r2SCAN predicts that an O atom (neighbours Zn at 1.95 Å (which has 4 O), Zn at 1.97 Å (4 O), Zn at 1.99 Å (4 O), Zn at 2.01 Å (4 O); 2.16 Å from the defect) at an O vacancy (charge +2; the missing O was bonded to 4 Zn; nearest metals Zn at 2.1 Å, Zn at 2.4 Å, Zn at 2.5 Å, Zn at 2.5 Å and Zn at 3.0 Å) in gallium zinc oxide (amorphous, 1 Ga per 5 Zn) (remark: such values missed their lab check; a learned potential made the glass) has a ¹⁷O quadrupolar coupling constant C_Q of -1.20 MHz and a η_Q of 0.66.